DFT results

We ran HISS on an O vacancy near the interface of amorphous SiO₂ on single-layer MoS₂ (4.5 Å into the amorphous SiO2 from interface 1, total charge 0, reaction: Si-Si + a free H atom → Si• + H-Si, or a bridge of H) (remark: one path at one site in one model; may include a change elsewhere in the stack; not checked against measurements) and found that its ETS relative to the isolated neutral site and a free H atom is 0.14 eV and its relative energy of the final state, neutral site plus free H atom as reference is -0.70 eV.